When ZrNbAs (I4/mmm) is calculated with HSE (remark: doubtful: the k-mesh, or the interpolation on it, may be too coarse), the DOS near EF (about ±0.2 eV) is 0.473 states/eV per atom. We ran r²SCAN on BeCu2Cl4 (I-42m) (at p = 8 GPa) and found that its lowest ω_opt(Γ) (< 0 if imaginary) is 55.93 cm⁻¹.